Simulation summary

formula & case & functional & remark & mean energy of the second-lowest Sc d level in the conduction band (above the valence band edge) [eV] & bottom of the second-lowest Sc d level in the conduction band (above the valence band edge) [eV] & top of the second-lowest Sc d level in the conduction band (above the valence band edge) [eV] & filling of the second-lowest Sc d level in the conduction band [%] & share on Sc of the second-lowest Sc d level in the conduction band [%] \\
\hline
GaP (F-43m) with Sc on 3.12% of the Ga sites (7.7×10²⁰ cm⁻³) & periodic array of neutral dopants, at the undoped r2SCAN lattice, no spin-orbit coupling & HSE06 on r²SCAN geometries & not checked against measurements & 2.89 & 2.89 & 2.89 & 0.0 & 47 \\